potassium lithium cadmium selenide KLiCdSe2 [#156]
functional: at 0 K, r²SCAN+rVV10
largest clamped Pockels coefficient r: 4.41 pm/V
largest clamped n³r: 46.4 pm/V
clamped n³r over the permittivity along the field in the best direction: 5.48 pm/V

Ca8Sb4H2O [#139]
functional: at 0 K, the Pockels tensor
largest clamped Pockels coefficient r: 0.00 pm/V
clamped n³r over the permittivity along the field in the best direction: 0.00 pm/V
largest clamped n³r: 0.00 pm/V

Li2CaSiO4 (lithium calcium silicate) [#121]
functional: at 0 K, r²SCAN
largest clamped Pockels coefficient r: 0.68 pm/V
largest clamped n³r: 3.3 pm/V
largest clamped n³r over the permittivity along the field: 0.28 pm/V

Sr2SiSe4 [P21]
functional: at 0 K, r²SCAN+rVV10
largest clamped Pockels coefficient r: 3.72 pm/V
clamped n³r in the best direction: 42.2 pm/V
largest clamped n³r over the permittivity along the field: 2.89 pm/V

Rb2Br3ClF2 [I4mm]
functional: at 0 K, r²SCAN
largest clamped Pockels coefficient r: 23.57 pm/V
clamped n³r in the best direction: 216.5 pm/V
largest clamped n³r over the permittivity along the field: 13.25 pm/V

CsHIF7 [#2]
functional: at 0 K, the Pockels tensor
largest clamped Pockels coefficient r: 0.00 pm/V
clamped n³r over the permittivity along the field in the best direction: 0.00 pm/V
largest clamped n³r: 0.00 pm/V

silver tantalum niobium oxide Ag2TaNbO6 [#12]
functional: at 0 K, the Pockels tensor
largest clamped Pockels coefficient r: 0.00 pm/V
largest clamped n³r over the permittivity along the field: 0.00 pm/V
clamped n³r in the best direction: 0.0 pm/V

Cs4Na3NbAs4 [P-42m]
functional: at 0 K, r²SCAN
largest clamped Pockels coefficient r: 0.41 pm/V
largest clamped n³r: 5.5 pm/V
largest clamped n³r over the permittivity along the field: 0.47 pm/V